PdFeF5 (P-1), start: r²SCAN by DFT (r2SCAN) -> r²SCAN bandgap before the G₀W₀ correction 1.97 eV
SrCaFe2O4 (I4/mmm), start: r²SCAN by DFT (r2SCAN) -> r²SCAN bandgap before the G₀W₀ correction 0.72 eV
CrO (Cmcm), start: r²SCAN by DFT (r2SCAN) -> r²SCAN bandgap before the G₀W₀ correction 1.21 eV
MgMnP2O6 (P312), start: r²SCAN by DFT (r2SCAN) -> r²SCAN bandgap before the G₀W₀ correction 3.55 eV
PdGeTeO6 (P312), start: r²SCAN by DFT (r2SCAN) -> r²SCAN bandgap before the G₀W₀ correction 1.84 eV